Computed values

* CuRuBr6 (C2/m): r2SCAN+D3(BJ) E_f -0.6 eV atom⁻¹
* AgSn4 (P4/nbm): PET-MAD-S 1.6 (machine-learned potential) E_f 0.2 eV atom⁻¹
* ZrTi6N7 (I4/mmm): PET-OMat-S (machine-learned potential) E_f -1.8 eV atom⁻¹
* LiTaO2 (P6_3/mmc): SevenNet-0 (machine-learned potential) E_f -2.3 eV atom⁻¹
* Ta3Te2 (I4/mmm), sheet, 1 layer: rev-vdW-DF2 (remark: doubtful: it includes the strain energy of another functional's geometry) E_f -0.1 eV atom⁻¹
* In2Al2Ga2Te5Se (Cm): rev-vdW-DF2 E_f -0.4 eV atom⁻¹
* Pd8Cd3Ga (P1): r²SCAN E_f -0.4 eV atom⁻¹
* Sc2In2Al3N7 (Cm): PET-MAD-S 1.6+D3(BJ) (machine-learned potential) E_f -1.2 eV atom⁻¹
* LaH2Cl (R-3m), nanosheet, number of layers: 1: PBEsol+D3 (remark: doubtful: it includes the strain energy of another functional's geometry) E_f -1.4 eV atom⁻¹
* Hg2Zn2SeTe3 (P3m1): r2SCAN+D3(BJ) (remark: doubtful: it includes the strain energy of another functional's geometry) E_f -0.4 eV atom⁻¹
* VSn3SSe7 (Pm): rVV10 E_f -0.4 eV atom⁻¹
* ZrNb5Au2 (P-4m2): OFR2 E_f -0.2 eV atom⁻¹
* VCr2Rh5 (I4/mmm): SevenNet-0 (machine-learned potential) E_f -0.2 eV atom⁻¹
* Cs2TlH3F6 (C2/m): r²SCAN E_f -2.2 eV atom⁻¹
* Hf3In5 (Cmmm): r²SCAN E_f -0.2 eV atom⁻¹
* MgHfAs2 (R-3m): r²SCAN (remark: doubtful: it includes the strain energy of another functional's geometry) E_f -0.9 eV atom⁻¹